When a (010)-oriented Sc3GeTe2 surface (Fddd, #70) is calculated with DFT-r2SCAN, the work function is 3.60 eV.
We ran DFT-r2SCAN on NdAgO2 (R-3m, #166) and found that its volume is 18.5 Å³/atom.
When LaCuSi (P63/mmc, #194) (wavelength: 633, thickness: 10) is calculated with DFT-PBEsol, the yellowness b* is -2, the chroma C* is 3, the share of sunlight that a flat surface absorbs is 50 %, the transmittance of daylight through a film 10 nm thick is 34 %, the width of the hyperbolic range of photon energy is 0.00 eV and the contrast of the reflectance between polarisations at 633 nm is 0 points.
We ran Boltzmann equation in r2SCAN+rVV10, with Li's mass set to 28 on LiBaSb (P63/mmc, #194) (temperature: 300, mass of: Li, mass: 28.0) and found that its share of the lattice thermal conductivity that is tunnelling between modes at 300 K by the Boltzmann equation in r2SCAN, with one element's mass changed is 2.16 %, its share of the heat-carrying phonons' scattering that is by four-phonon collisions at 300 K by the Boltzmann equation in r2SCAN, with one element's mass changed is 11.6 %, its free path beyond which half of the heat is carried at 300 K by the Boltzmann equation in r2SCAN, with one element's mass changed is 18.8 nm, its lattice thermal conductivity along a at 300 K by the Boltzmann equation in r2SCAN, with one element's mass changed is 2.79 W/(m K), its lattice thermal conductivity along b at 300 K by the Boltzmann equation in r2SCAN, with one element's mass changed is 2.79 W/(m K) and its lattice thermal conductivity along c at 300 K by the Boltzmann equation in r2SCAN, with one element's mass changed is 2.46 W/(m K).
When CrAl7 (Cmmm, #65) (element: Al) is calculated with r2SCAN, with a core hole, the mean Al 2p3/2 binding energy with a core hole is 72.56 eV and the range of the Al 2p3/2 binding energies over the sites is 0.13 eV.
We ran DFT-r2SCAN on Y3Zr5O3N4 (R3m) and found that its bulk modulus is 180 GPa.
When BaY2Si3O10 (P21/m) is calculated with DFT-r2SCAN, the density is 4.27 g/cm³, the energy above competing phases is -9 meV/atom and the cohesive energy is 6.73 eV/atom.
We ran r2SCAN+rVV10 on Ag2CdGeTe2Se2 (C2) and found that its magnetic moment is 0.00 μB/atom.